Simulation summary

r²SCAN predicts that Ag substituting for Al at the (112)[1-10] symmetric tilt grain boundary in θ-CuAl2 (substituting on the most compressed Al site, one solute atom per 0.83 nm²) (remark: not checked against measurements) has an impurity segregation energy with respect to a substitutional lattice site in bulk CuAl2 (negative if bound) of -0.37 eV.
r²SCAN predicts that Ru substituted on the Cu sublattice at the Al-terminated θ-CuAl2(001) ‖ Ta-terminated WC-type TaN(0001) coincidence interface (Cu replaced by a solute atom 3.1 Å from the interface, coverage one solute per 1.08 nm², 3 and 15 surface cells matched, relative rotation 15°, TaN strained 0.1% and -3.7%) (remark: not checked against measurements; an idealized interface, with no sites tried inside the TaN) has an impurity segregation energy with respect to a substitutional lattice site in bulk CuAl2 (negative if bound) of -0.68 eV.
r²SCAN predicts that Si substituting for Al at the coincidence interface of Al-terminated θ-CuAl2(001) with Ti(0001) (substituting on the most open Al site, one solute atom per 1.08 nm², matched at 3:15 surface cells, rotated by 15°, Ti strained by 0.1% and -3.6%) (remark: not checked against measurements; an idealized interface, with no sites tried inside the Ti; the partner has distorted; may depend strongly on the coverage; the host has moments that may be an artifact; the interface was relaxed in a higher electronic state; the solute relaxes over 1 Å off that site) has an impurity segregation energy with respect to a substitutional lattice site in bulk CuAl2 (negative if bound) of -0.60 eV.